Simulation summary

Formula	Symmetry	Case	Theory	Remark	Result
Y2PtAl	P4/mmm	-	HSE	-	density of states within about 0.4 eV of the Fermi energy 0.359 states/eV per atom
intermetallic PdAuCuSn2 (11-20)	P3m1	4.4 Å thick	N12	doubtful: it includes the strain energy of another functional's geometry	specific surface energy 0.70 J/m^2
intermetallic SrMg2In9	P4/mmm	neutral missing In atom (v_{In}) (site 1 of 4), 24-atom supercell, referenced to the pure elements	SevenNet-l3i5 (machine-learned potential)	doubtful: it relaxed to a cell whose proportions differ from the given one's by over 8%	energy of formation 0.41 eV
Hg2SnSiAs4 (100)	I-4	15.0 Å thick	HSE	doubtful: it includes the strain energy of another functional's geometry	specific surface energy 0.55 J/m^2
CaBi2O4	C2/m	(001) surface, 6.1 Å film	vdW-DF3-opt2	-	ionization potential 5.73 eV
ordered Zr0.5Ti0.5Se2	P2/m	Hf substitutional on Zr (Hf_{Zr}), substituted fraction x = 1/4	PET-OMat-S (machine-learned potential)	doubtful: it includes the strain energy of another functional's geometry	substitution energy E_sub 0.01 eV
NaCdSbS3	C2/c	(110) surface, 8.5 Å film	SOGGA	-	ionization potential 4.70 eV
TiPt4S10 (titanium platinum sulfide)	P-3m1	neutral missing Pt atom (v_{Pt}) (site 2 of 2), 45-atom supercell, referenced to the pure elements	vdW-DF-cx	doubtful: it includes the strain energy of another functional's geometry	energy of formation 4.02 eV
HfNb2B4 (hafnium niobium boride)	Immm	neutral O interstitial (O_{i}), 35-atom supercell, referenced to the pure elements	r²SCAN	-	energy of formation 0.01 eV
Cs4RbCuSb2 (cesium rubidium copper antimonide)	R-3m	neutral Cu antisite on the Sb site (Cu_{Sb}), periodic cell with 32 atoms	r²SCAN	-	average outward relaxation of the first-neighbor shell around the defect 0.231 Å; largest atomic shift in the host crystal 0.657 Å
Cs2Li2CdHgSe4	C222	-	GGA-PBEsol	-	directionally averaged hole effective mass (harmonic mean) 0.409 m0; G_H 14.95 GPa; E_VRH 37.33 GPa; ω_max(Γ) of the simulation cell 323.8 cm-1; formation energy referenced to the I-4m2 phases of CsLiHgSe2 and CsLiCdSe2 0.609 meV/atom; Hill-averaged Poisson ratio 0.249
Cu2HgGeSTe3 (010)	Cm	8.5 Å thick	HSE	-	electron affinity 4.04 eV